With LDA, we obtain for a (110)-oriented surface of Pt$_2$Pd (I4/mmm) (9.8 Å thick) a density of states within about 0.2 eV of the Fermi level of 1.862 states/eV per atom.